| Crystal | Space group | System | Functional | Result |
|---|---|---|---|---|
| In6P5As | C222 | P-site Ge (site 1 of 3), 10% Ge doping | DFT-PBE | theoretical max. energy gap near EF 0.223 eV; theoretical electronic gap between occupied and empty levels 0.000 eV |
| Ga2In3P2As3 | Imm2 | - | PET-OMat-S (machine-learned potential) | polycrystalline P-wave velocity 4.461 km s⁻¹; S-wave velocity of the polycrystalline material 2.538 km s⁻¹; ΘD (elastic) 283.8 K |
| C11b WSi2 | - | (001)-oriented surface, slab thickness = 11.7 Å | DFT-PBEsol | mean nearest-neighbour distance 2.562 angstrom; slab thickness between the outermost nuclei 10.29 angstrom; minimum interatomic distance 2.534 angstrom |
| Al3Ni2Ti | P-3m1 | neutral Al on the Ni site, 24-site supercell | DFT-PBE | average outward breathing displacement of the defect's nearest neighbours 0.060 angstrom; largest displacement of a host atom 0.137 angstrom |